Calculated properties

gaseous CH3CCCCH, at 10 Pa with 100 Pa N$_{2}$ as the bath gas | unimolecular rate theory on r²SCAN-D4//PBE0-D3(BJ) (remark: the same calculation in ωB97M-V missed its lab check on main-group rates; faster routes may be missing) | log10(k$_{max}$ / s⁻¹) for total one-step unimolecular decomposition at 100 °C, with k$_{max}$ an upper bound -29.5 | log10(k$_{max}$ / s⁻¹) for total one-step unimolecular decomposition at 200 °C, with k$_{max}$ an upper bound -19.7 | log10(k$_{max}$ / s⁻¹) for total one-step unimolecular decomposition at 300 °C, with k$_{max}$ an upper bound -13.2 | log10(k$_{max}$ / s⁻¹) for total one-step unimolecular decomposition at 400 °C, with k$_{max}$ an upper bound -8.7 | temperature giving an upper bound of 0.01 s⁻¹ on the total first-order rate constant for one-step unimolecular decomposition 640 °C
gaseous HfF4, at 10 Pa with 100 Pa N$_{2}$ as the bath gas | unimolecular rate theory on PBE0-D3(BJ) (remark: the same calculation in ωB97M-V missed its lab check on main-group rates; faster routes may be missing) | log10(k$_{max}$ / s⁻¹) for total one-step unimolecular decomposition at 100 °C, with k$_{max}$ an upper bound -73.4 | log10(k$_{max}$ / s⁻¹) for total one-step unimolecular decomposition at 200 °C, with k$_{max}$ an upper bound -54.0 | log10(k$_{max}$ / s⁻¹) for total one-step unimolecular decomposition at 300 °C, with k$_{max}$ an upper bound -41.6 | log10(k$_{max}$ / s⁻¹) for total one-step unimolecular decomposition at 400 °C, with k$_{max}$ an upper bound -33.0
gaseous Mo(PhMe)2, at 10 Pa with 100 Pa N$_{2}$ as the bath gas | unimolecular rate theory on CCSD(T)//PBE0-D3(BJ) (remark: the same calculation in ωB97M-V missed its lab check on main-group rates) | log10(k$_{max}$ / s⁻¹) for total one-step unimolecular decomposition at 100 °C, with k$_{max}$ an upper bound -32.1 | log10(k$_{max}$ / s⁻¹) for total one-step unimolecular decomposition at 200 °C, with k$_{max}$ an upper bound -21.0 | log10(k$_{max}$ / s⁻¹) for total one-step unimolecular decomposition at 300 °C, with k$_{max}$ an upper bound -13.7 | log10(k$_{max}$ / s⁻¹) for total one-step unimolecular decomposition at 400 °C, with k$_{max}$ an upper bound -8.7 | temperature giving an upper bound of 0.01 s⁻¹ on the total first-order rate constant for one-step unimolecular decomposition 605 °C
gaseous CO2, at 10 Pa with 100 Pa N$_{2}$ as the bath gas | unimolecular rate theory on PBE0-D3(BJ) (remark: the same calculation in ωB97M-V missed its lab check on main-group rates; the fastest channel needs a change of spin, so may be far slower) | log10(k$_{max}$ / s⁻¹) for total one-step unimolecular decomposition at 100 °C, with k$_{max}$ an upper bound -66.7 | log10(k$_{max}$ / s⁻¹) for total one-step unimolecular decomposition at 200 °C, with k$_{max}$ an upper bound -50.4 | log10(k$_{max}$ / s⁻¹) for total one-step unimolecular decomposition at 300 °C, with k$_{max}$ an upper bound -39.8 | log10(k$_{max}$ / s⁻¹) for total one-step unimolecular decomposition at 400 °C, with k$_{max}$ an upper bound -32.4
gaseous Si(CH3)3(N(CH3)2), at 10 Pa with 100 Pa N$_{2}$ as the bath gas | unimolecular rate theory on ωB97M-V//PBE0-D3(BJ) (remark: this method missed its lab check on main-group rates; faster routes may be missing) | log10(k$_{max}$ / s⁻¹) for total one-step unimolecular decomposition at 100 °C, with k$_{max}$ an upper bound -29.4 | log10(k$_{max}$ / s⁻¹) for total one-step unimolecular decomposition at 200 °C, with k$_{max}$ an upper bound -19.1 | log10(k$_{max}$ / s⁻¹) for total one-step unimolecular decomposition at 300 °C, with k$_{max}$ an upper bound -12.3 | log10(k$_{max}$ / s⁻¹) for total one-step unimolecular decomposition at 400 °C, with k$_{max}$ an upper bound -7.6 | temperature giving an upper bound of 0.01 s⁻¹ on the total first-order rate constant for one-step unimolecular decomposition 575 °C
gaseous Al(CH2CHCH2)Cl2, at 10 Pa with 100 Pa N$_{2}$ as the bath gas | unimolecular rate theory on r²SCAN-D4//PBE0-D3(BJ) (remark: the same calculation in ωB97M-V missed its lab check on main-group rates) | log10(k$_{max}$ / s⁻¹) for total one-step unimolecular decomposition at 100 °C, with k$_{max}$ an upper bound -12.2 | log10(k$_{max}$ / s⁻¹) for total one-step unimolecular decomposition at 200 °C, with k$_{max}$ an upper bound -6.9 | log10(k$_{max}$ / s⁻¹) for total one-step unimolecular decomposition at 300 °C, with k$_{max}$ an upper bound -3.4 | log10(k$_{max}$ / s⁻¹) for total one-step unimolecular decomposition at 400 °C, with k$_{max}$ an upper bound -0.7 | temperature giving an upper bound of 0.01 s⁻¹ on the total first-order rate constant for one-step unimolecular decomposition 350 °C
gaseous N2H4, at 10 Pa with 100 Pa N$_{2}$ as the bath gas | unimolecular rate theory on CCSD(T)//PBE0-D3(BJ) (remark: the same calculation in ωB97M-V missed its lab check on main-group rates; faster routes may be missing) | log10(k$_{max}$ / s⁻¹) for total one-step unimolecular decomposition at 100 °C, with k$_{max}$ an upper bound -23.2 | log10(k$_{max}$ / s⁻¹) for total one-step unimolecular decomposition at 200 °C, with k$_{max}$ an upper bound -15.6 | log10(k$_{max}$ / s⁻¹) for total one-step unimolecular decomposition at 300 °C, with k$_{max}$ an upper bound -10.7 | log10(k$_{max}$ / s⁻¹) for total one-step unimolecular decomposition at 400 °C, with k$_{max}$ an upper bound -7.3 | temperature giving an upper bound of 0.01 s⁻¹ on the total first-order rate constant for one-step unimolecular decomposition 660 °C
gaseous BBr3, at 10 Pa with 100 Pa N$_{2}$ as the bath gas | unimolecular rate theory on ωB97M-V//PBE0-D3(BJ) (remark: this method missed its lab check on main-group rates) | log10(k$_{max}$ / s⁻¹) for total one-step unimolecular decomposition at 100 °C, with k$_{max}$ an upper bound -43.3 | log10(k$_{max}$ / s⁻¹) for total one-step unimolecular decomposition at 200 °C, with k$_{max}$ an upper bound -31.5 | log10(k$_{max}$ / s⁻¹) for total one-step unimolecular decomposition at 300 °C, with k$_{max}$ an upper bound -23.9 | log10(k$_{max}$ / s⁻¹) for total one-step unimolecular decomposition at 400 °C, with k$_{max}$ an upper bound -18.6
gaseous CH3NCHC(CH2)OH, 10 Pa in 100 Pa of N2 | unimolecular rate theory on r²SCAN-D4//PBE0-D3(BJ) (remark: the same calculation in ωB97M-V missed its lab check on main-group rates; faster routes may be missing) | log10(k$_{max}$ / s⁻¹) for total one-step unimolecular decomposition at 100 °C, with k$_{max}$ an upper bound -23.8 | log10(k$_{max}$ / s⁻¹) for total one-step unimolecular decomposition at 200 °C, with k$_{max}$ an upper bound -14.7 | log10(k$_{max}$ / s⁻¹) for total one-step unimolecular decomposition at 300 °C, with k$_{max}$ an upper bound -8.8 | log10(k$_{max}$ / s⁻¹) for total one-step unimolecular decomposition at 400 °C, with k$_{max}$ an upper bound -4.7 | temperature giving an upper bound of 0.01 s⁻¹ on the total first-order rate constant for one-step unimolecular decomposition 485 °C
gaseous IrO3, at 10 Pa with 100 Pa N$_{2}$ as the bath gas | unimolecular rate theory on r²SCAN-D4//PBE0-D3(BJ) (remark: the same calculation in ωB97M-V missed its lab check on main-group rates) | log10(k$_{max}$ / s⁻¹) for total one-step unimolecular decomposition at 100 °C, with k$_{max}$ an upper bound -52.8 | log10(k$_{max}$ / s⁻¹) for total one-step unimolecular decomposition at 200 °C, with k$_{max}$ an upper bound -38.9 | log10(k$_{max}$ / s⁻¹) for total one-step unimolecular decomposition at 300 °C, with k$_{max}$ an upper bound -30.0 | log10(k$_{max}$ / s⁻¹) for total one-step unimolecular decomposition at 400 °C, with k$_{max}$ an upper bound -23.7
gaseous PtI2, at 10 Pa with 100 Pa N$_{2}$ as the bath gas | unimolecular rate theory on r²SCAN-D4//PBE0-D3(BJ) (remark: the same calculation in ωB97M-V missed its lab check on main-group rates; spin-orbit coupling is treated only roughly; the program warned about an electronic state) | log10(k$_{max}$ / s⁻¹) for total one-step unimolecular decomposition at 100 °C, with k$_{max}$ an upper bound -26.3 | log10(k$_{max}$ / s⁻¹) for total one-step unimolecular decomposition at 200 °C, with k$_{max}$ an upper bound -18.6 | log10(k$_{max}$ / s⁻¹) for total one-step unimolecular decomposition at 300 °C, with k$_{max}$ an upper bound -13.6 | log10(k$_{max}$ / s⁻¹) for total one-step unimolecular decomposition at 400 °C, with k$_{max}$ an upper bound -10.1
gaseous MoO2I, 10 Pa in 100 Pa of N2 | unimolecular rate theory on CCSD(T)//PBE0-D3(BJ) (remark: the same calculation in ωB97M-V missed its lab check on main-group rates; a large T1 diagnostic) | log10(k$_{max}$ / s⁻¹) for total one-step unimolecular decomposition at 100 °C, with k$_{max}$ an upper bound -30.6 | log10(k$_{max}$ / s⁻¹) for total one-step unimolecular decomposition at 200 °C, with k$_{max}$ an upper bound -21.6 | log10(k$_{max}$ / s⁻¹) for total one-step unimolecular decomposition at 300 °C, with k$_{max}$ an upper bound -15.8 | log10(k$_{max}$ / s⁻¹) for total one-step unimolecular decomposition at 400 °C, with k$_{max}$ an upper bound -11.8
gaseous Al(CH3CH(CH2)CH3)2(hfac), 10 Pa in 100 Pa of N2, hfac: hexafluoroacetylacetonate | unimolecular rate theory on PBE0-D3(BJ) (remark: the same calculation in ωB97M-V missed its lab check on main-group rates; faster routes may be missing) | log10(k$_{max}$ / s⁻¹) for total one-step unimolecular decomposition at 100 °C, with k$_{max}$ an upper bound -10.3 | log10(k$_{max}$ / s⁻¹) for total one-step unimolecular decomposition at 200 °C, with k$_{max}$ an upper bound -3.7 | log10(k$_{max}$ / s⁻¹) for total one-step unimolecular decomposition at 300 °C, with k$_{max}$ an upper bound 0.7 | log10(k$_{max}$ / s⁻¹) for total one-step unimolecular decomposition at 400 °C, with k$_{max}$ an upper bound 3.7 | temperature giving an upper bound of 0.01 s⁻¹ on the total first-order rate constant for one-step unimolecular decomposition 235 °C
gaseous SiClI3, 10 Pa in 100 Pa of N2 | unimolecular rate theory on ωB97M(2)//PBE0-D3(BJ) (remark: the same calculation in ωB97M-V missed its lab check on main-group rates) | log10(k$_{max}$ / s⁻¹) for total one-step unimolecular decomposition at 100 °C, with k$_{max}$ an upper bound -23.1 | log10(k$_{max}$ / s⁻¹) for total one-step unimolecular decomposition at 200 °C, with k$_{max}$ an upper bound -15.2 | log10(k$_{max}$ / s⁻¹) for total one-step unimolecular decomposition at 300 °C, with k$_{max}$ an upper bound -10.3 | log10(k$_{max}$ / s⁻¹) for total one-step unimolecular decomposition at 400 °C, with k$_{max}$ an upper bound -6.9 | temperature giving an upper bound of 0.01 s⁻¹ on the total first-order rate constant for one-step unimolecular decomposition 635 °C
gaseous MoOCl3, at 10 Pa with 100 Pa N$_{2}$ as the bath gas | unimolecular rate theory on CCSD(T)//PBE0-D3(BJ) (remark: the same calculation in ωB97M-V missed its lab check on main-group rates; faster routes may be missing) | log10(k$_{max}$ / s⁻¹) for total one-step unimolecular decomposition at 100 °C, with k$_{max}$ an upper bound -28.5 | log10(k$_{max}$ / s⁻¹) for total one-step unimolecular decomposition at 200 °C, with k$_{max}$ an upper bound -18.5 | log10(k$_{max}$ / s⁻¹) for total one-step unimolecular decomposition at 300 °C, with k$_{max}$ an upper bound -12.8 | log10(k$_{max}$ / s⁻¹) for total one-step unimolecular decomposition at 400 °C, with k$_{max}$ an upper bound -9.0 | temperature giving an upper bound of 0.01 s⁻¹ on the total first-order rate constant for one-step unimolecular decomposition 740 °C
gaseous cyclo[CH(CH(CH3)2)CH2CH2CH(CH3)CH2CH2], 10 Pa in 100 Pa of N2 | unimolecular rate theory on ωB97M-V//PBE0-D3(BJ) (remark: this method missed its lab check on main-group rates; faster routes may be missing) | log10(k$_{max}$ / s⁻¹) for total one-step unimolecular decomposition at 100 °C, with k$_{max}$ an upper bound -27.1 | log10(k$_{max}$ / s⁻¹) for total one-step unimolecular decomposition at 200 °C, with k$_{max}$ an upper bound -16.8 | log10(k$_{max}$ / s⁻¹) for total one-step unimolecular decomposition at 300 °C, with k$_{max}$ an upper bound -10.1 | log10(k$_{max}$ / s⁻¹) for total one-step unimolecular decomposition at 400 °C, with k$_{max}$ an upper bound -5.4 | temperature giving an upper bound of 0.01 s⁻¹ on the total first-order rate constant for one-step unimolecular decomposition 500 °C
gaseous Al(iPr-amd)(CH3)2, 10 Pa in 100 Pa of N2, iPr-amd: N,N'-diisopropylacetamidinate | unimolecular rate theory on r²SCAN-D4//PBE0-D3(BJ) (remark: the same calculation in ωB97M-V missed its lab check on main-group rates) | log10(k$_{max}$ / s⁻¹) for total one-step unimolecular decomposition at 100 °C, with k$_{max}$ an upper bound -18.8 | log10(k$_{max}$ / s⁻¹) for total one-step unimolecular decomposition at 200 °C, with k$_{max}$ an upper bound -11.3 | log10(k$_{max}$ / s⁻¹) for total one-step unimolecular decomposition at 300 °C, with k$_{max}$ an upper bound -5.9 | log10(k$_{max}$ / s⁻¹) for total one-step unimolecular decomposition at 400 °C, with k$_{max}$ an upper bound -2.1 | temperature giving an upper bound of 0.01 s⁻¹ on the total first-order rate constant for one-step unimolecular decomposition 405 °C
gaseous cyclo[CH(CH2CH3)CH2CH2CH2CH2], at 10 Pa with 100 Pa N$_{2}$ as the bath gas | unimolecular rate theory on ωB97M-V//PBE0-D3(BJ) (remark: this method missed its lab check on main-group rates; faster routes may be missing) | log10(k$_{max}$ / s⁻¹) for total one-step unimolecular decomposition at 100 °C, with k$_{max}$ an upper bound -29.3 | log10(k$_{max}$ / s⁻¹) for total one-step unimolecular decomposition at 200 °C, with k$_{max}$ an upper bound -18.8 | log10(k$_{max}$ / s⁻¹) for total one-step unimolecular decomposition at 300 °C, with k$_{max}$ an upper bound -11.9 | log10(k$_{max}$ / s⁻¹) for total one-step unimolecular decomposition at 400 °C, with k$_{max}$ an upper bound -7.1 | temperature giving an upper bound of 0.01 s⁻¹ on the total first-order rate constant for one-step unimolecular decomposition 555 °C
gaseous TiBr3, at 10 Pa with 100 Pa N$_{2}$ as the bath gas | unimolecular rate theory on ωB97M-V//PBE0-D3(BJ) (remark: this method missed its lab check on main-group rates; unsure, as CCSD(T) disagrees) | log10(k$_{max}$ / s⁻¹) for total one-step unimolecular decomposition at 100 °C, with k$_{max}$ an upper bound -33.2 | log10(k$_{max}$ / s⁻¹) for total one-step unimolecular decomposition at 200 °C, with k$_{max}$ an upper bound -23.6 | log10(k$_{max}$ / s⁻¹) for total one-step unimolecular decomposition at 300 °C, with k$_{max}$ an upper bound -17.4 | log10(k$_{max}$ / s⁻¹) for total one-step unimolecular decomposition at 400 °C, with k$_{max}$ an upper bound -13.1
gaseous iPr-dad, 10 Pa in 100 Pa of N2, iPr-dad: 1,4-diisopropyl-1,4-diazabutadiene | unimolecular rate theory on PBE0-D3(BJ) (remark: the same calculation in ωB97M-V missed its lab check on main-group rates; faster routes may be missing) | log10(k$_{max}$ / s⁻¹) for total one-step unimolecular decomposition at 100 °C, with k$_{max}$ an upper bound -18.8 | log10(k$_{max}$ / s⁻¹) for total one-step unimolecular decomposition at 200 °C, with k$_{max}$ an upper bound -10.7 | log10(k$_{max}$ / s⁻¹) for total one-step unimolecular decomposition at 300 °C, with k$_{max}$ an upper bound -5.3 | log10(k$_{max}$ / s⁻¹) for total one-step unimolecular decomposition at 400 °C, with k$_{max}$ an upper bound -1.6 | temperature giving an upper bound of 0.01 s⁻¹ on the total first-order rate constant for one-step unimolecular decomposition 385 °C
gaseous W((CH3)3CN)2(N(CH3)2)2, at 10 Pa with 100 Pa N$_{2}$ as the bath gas | unimolecular rate theory on ωB97M-V//PBE0-D3(BJ) (remark: this method missed its lab check on main-group rates) | log10(k$_{max}$ / s⁻¹) for total one-step unimolecular decomposition at 100 °C, with k$_{max}$ an upper bound -17.2 | log10(k$_{max}$ / s⁻¹) for total one-step unimolecular decomposition at 200 °C, with k$_{max}$ an upper bound -10.3 | log10(k$_{max}$ / s⁻¹) for total one-step unimolecular decomposition at 300 °C, with k$_{max}$ an upper bound -5.3 | log10(k$_{max}$ / s⁻¹) for total one-step unimolecular decomposition at 400 °C, with k$_{max}$ an upper bound -1.9 | temperature giving an upper bound of 0.01 s⁻¹ on the total first-order rate constant for one-step unimolecular decomposition 395 °C
gaseous ZrCl4, 10 Pa in 100 Pa of N2 | unimolecular rate theory on ωB97M(2)//PBE0-D3(BJ) (remark: the same calculation in ωB97M-V missed its lab check on main-group rates) | log10(k$_{max}$ / s⁻¹) for total one-step unimolecular decomposition at 100 °C, with k$_{max}$ an upper bound -48.8 | log10(k$_{max}$ / s⁻¹) for total one-step unimolecular decomposition at 200 °C, with k$_{max}$ an upper bound -35.0 | log10(k$_{max}$ / s⁻¹) for total one-step unimolecular decomposition at 300 °C, with k$_{max}$ an upper bound -26.0 | log10(k$_{max}$ / s⁻¹) for total one-step unimolecular decomposition at 400 °C, with k$_{max}$ an upper bound -19.9
gaseous dmbd, 10 Pa in 100 Pa of N2, dmbd: 2,3-dimethylbutadiene | unimolecular rate theory on ωB97M-V//PBE0-D3(BJ) (remark: this method missed its lab check on main-group rates; faster routes may be missing) | log10(k$_{max}$ / s⁻¹) for total one-step unimolecular decomposition at 100 °C, with k$_{max}$ an upper bound -33.3 | log10(k$_{max}$ / s⁻¹) for total one-step unimolecular decomposition at 200 °C, with k$_{max}$ an upper bound -22.0 | log10(k$_{max}$ / s⁻¹) for total one-step unimolecular decomposition at 300 °C, with k$_{max}$ an upper bound -14.6 | log10(k$_{max}$ / s⁻¹) for total one-step unimolecular decomposition at 400 °C, with k$_{max}$ an upper bound -9.4 | temperature giving an upper bound of 0.01 s⁻¹ on the total first-order rate constant for one-step unimolecular decomposition 625 °C
gaseous Ir(Me-amd)(CO)2, 10 Pa in 100 Pa of N2, Me-amd: N,N'-dimethylacetamidinate | unimolecular rate theory on ωB97M(2)//PBE0-D3(BJ) (remark: the same calculation in ωB97M-V missed its lab check on main-group rates) | log10(k$_{max}$ / s⁻¹) for total one-step unimolecular decomposition at 100 °C, with k$_{max}$ an upper bound -21.2 | log10(k$_{max}$ / s⁻¹) for total one-step unimolecular decomposition at 200 °C, with k$_{max}$ an upper bound -12.8 | log10(k$_{max}$ / s⁻¹) for total one-step unimolecular decomposition at 300 °C, with k$_{max}$ an upper bound -7.4 | log10(k$_{max}$ / s⁻¹) for total one-step unimolecular decomposition at 400 °C, with k$_{max}$ an upper bound -3.6 | temperature giving an upper bound of 0.01 s⁻¹ on the total first-order rate constant for one-step unimolecular decomposition 455 °C
gaseous RhF3, 10 Pa in 100 Pa of N2 | unimolecular rate theory on CCSD(T)//PBE0-D3(BJ) (remark: the same calculation in ωB97M-V missed its lab check on main-group rates; the program warned about an electronic state) | log10(k$_{max}$ / s⁻¹) for total one-step unimolecular decomposition at 100 °C, with k$_{max}$ an upper bound -16.2 | log10(k$_{max}$ / s⁻¹) for total one-step unimolecular decomposition at 200 °C, with k$_{max}$ an upper bound -10.4 | log10(k$_{max}$ / s⁻¹) for total one-step unimolecular decomposition at 300 °C, with k$_{max}$ an upper bound -6.7 | log10(k$_{max}$ / s⁻¹) for total one-step unimolecular decomposition at 400 °C, with k$_{max}$ an upper bound -4.1 | temperature giving an upper bound of 0.01 s⁻¹ on the total first-order rate constant for one-step unimolecular decomposition 520 °C
gaseous NbBr5, at 10 Pa with 100 Pa N$_{2}$ as the bath gas | unimolecular rate theory on r²SCAN-D4//PBE0-D3(BJ) (remark: the same calculation in ωB97M-V missed its lab check on main-group rates) | log10(k$_{max}$ / s⁻¹) for total one-step unimolecular decomposition at 100 °C, with k$_{max}$ an upper bound -14.9 | log10(k$_{max}$ / s⁻¹) for total one-step unimolecular decomposition at 200 °C, with k$_{max}$ an upper bound -8.3 | log10(k$_{max}$ / s⁻¹) for total one-step unimolecular decomposition at 300 °C, with k$_{max}$ an upper bound -4.1 | log10(k$_{max}$ / s⁻¹) for total one-step unimolecular decomposition at 400 °C, with k$_{max}$ an upper bound -1.5 | temperature giving an upper bound of 0.01 s⁻¹ on the total first-order rate constant for one-step unimolecular decomposition 375 °C
gaseous NiO, 10 Pa in 100 Pa of N2 | unimolecular rate theory on PBE0-D3(BJ) (remark: the same calculation in ωB97M-V missed its lab check on main-group rates; a ground state's spin is unsure) | log10(k$_{max}$ / s⁻¹) for total one-step unimolecular decomposition at 100 °C, with k$_{max}$ an upper bound -40.9 | log10(k$_{max}$ / s⁻¹) for total one-step unimolecular decomposition at 200 °C, with k$_{max}$ an upper bound -30.8 | log10(k$_{max}$ / s⁻¹) for total one-step unimolecular decomposition at 300 °C, with k$_{max}$ an upper bound -24.3 | log10(k$_{max}$ / s⁻¹) for total one-step unimolecular decomposition at 400 °C, with k$_{max}$ an upper bound -19.7
gaseous SiFI3, at 10 Pa with 100 Pa N$_{2}$ as the bath gas | unimolecular rate theory on ωB97M-V//PBE0-D3(BJ) (remark: this method missed its lab check on main-group rates) | log10(k$_{max}$ / s⁻¹) for total one-step unimolecular decomposition at 100 °C, with k$_{max}$ an upper bound -23.0 | log10(k$_{max}$ / s⁻¹) for total one-step unimolecular decomposition at 200 °C, with k$_{max}$ an upper bound -15.2 | log10(k$_{max}$ / s⁻¹) for total one-step unimolecular decomposition at 300 °C, with k$_{max}$ an upper bound -10.3 | log10(k$_{max}$ / s⁻¹) for total one-step unimolecular decomposition at 400 °C, with k$_{max}$ an upper bound -6.9 | temperature giving an upper bound of 0.01 s⁻¹ on the total first-order rate constant for one-step unimolecular decomposition 635 °C
gaseous RuF4, 10 Pa in 100 Pa of N2 | unimolecular rate theory on CCSD(T)//PBE0-D3(BJ) (remark: the same calculation in ωB97M-V missed its lab check on main-group rates) | log10(k$_{max}$ / s⁻¹) for total one-step unimolecular decomposition at 100 °C, with k$_{max}$ an upper bound -30.7 | log10(k$_{max}$ / s⁻¹) for total one-step unimolecular decomposition at 200 °C, with k$_{max}$ an upper bound -21.2 | log10(k$_{max}$ / s⁻¹) for total one-step unimolecular decomposition at 300 °C, with k$_{max}$ an upper bound -15.1 | log10(k$_{max}$ / s⁻¹) for total one-step unimolecular decomposition at 400 °C, with k$_{max}$ an upper bound -10.9
gaseous CH2CHCHO, at 10 Pa with 100 Pa N$_{2}$ as the bath gas | unimolecular rate theory on ωB97M-V//PBE0-D3(BJ) (remark: this method missed its lab check on main-group rates; faster routes may be missing) | log10(k$_{max}$ / s⁻¹) for total one-step unimolecular decomposition at 100 °C, with k$_{max}$ an upper bound -34.5 | log10(k$_{max}$ / s⁻¹) for total one-step unimolecular decomposition at 200 °C, with k$_{max}$ an upper bound -23.6 | log10(k$_{max}$ / s⁻¹) for total one-step unimolecular decomposition at 300 °C, with k$_{max}$ an upper bound -16.5 | log10(k$_{max}$ / s⁻¹) for total one-step unimolecular decomposition at 400 °C, with k$_{max}$ an upper bound -11.5 | temperature giving an upper bound of 0.01 s⁻¹ on the total first-order rate constant for one-step unimolecular decomposition 770 °C
gaseous MoO2, at 10 Pa with 100 Pa N$_{2}$ as the bath gas | unimolecular rate theory on ωB97M(2)//PBE0-D3(BJ) (remark: the same calculation in ωB97M-V missed its lab check on main-group rates) | log10(k$_{max}$ / s⁻¹) for total one-step unimolecular decomposition at 100 °C, with k$_{max}$ an upper bound -79.5 | log10(k$_{max}$ / s⁻¹) for total one-step unimolecular decomposition at 200 °C, with k$_{max}$ an upper bound -60.6 | log10(k$_{max}$ / s⁻¹) for total one-step unimolecular decomposition at 300 °C, with k$_{max}$ an upper bound -48.4 | log10(k$_{max}$ / s⁻¹) for total one-step unimolecular decomposition at 400 °C, with k$_{max}$ an upper bound -39.8
gaseous AlH2(hfac), 10 Pa in 100 Pa of N2, hfac: hexafluoroacetylacetonate | unimolecular rate theory on ωB97M(2)//PBE0-D3(BJ) (remark: the same calculation in ωB97M-V missed its lab check on main-group rates) | log10(k$_{max}$ / s⁻¹) for total one-step unimolecular decomposition at 100 °C, with k$_{max}$ an upper bound -22.1 | log10(k$_{max}$ / s⁻¹) for total one-step unimolecular decomposition at 200 °C, with k$_{max}$ an upper bound -14.0 | log10(k$_{max}$ / s⁻¹) for total one-step unimolecular decomposition at 300 °C, with k$_{max}$ an upper bound -8.7 | log10(k$_{max}$ / s⁻¹) for total one-step unimolecular decomposition at 400 °C, with k$_{max}$ an upper bound -5.0 | temperature giving an upper bound of 0.01 s⁻¹ on the total first-order rate constant for one-step unimolecular decomposition 510 °C